First-principles data

| Compound | Functional | Remark | Log10 of the desorption rate constant in s⁻¹ (200 °C) | Log10 of the desorption rate constant in s⁻¹ (300 °C) | Log10 of the desorption rate constant in s⁻¹ (400 °C) |
|---|---|---|---|---|---|
| AlHF₂(ads) on Ru(0001) | detailed balance with unit sticking on r2SCAN+rVV10//rev-vdW-DF2 | the same calculation in rev-vdW-DF2 missed its lab check on binding energies | -13.3 | -8.1 | -4.5 |
| MoO₂F₂(ads) on Mo(111) | detailed balance with unit sticking on RPBE//rev-vdW-DF2 | the same calculation in rev-vdW-DF2 missed its lab check on binding energies | -21.9 | -14.8 | -9.9 |